{"compound": "B12SiC", "space_group": "R3m", "method": "r2SCAN", "remark": "doubtful: the cell and its end members may not have kept one structure", "formation energy referenced to the R-3m phases of B6C and B6Si [meV/atom]": 0.379}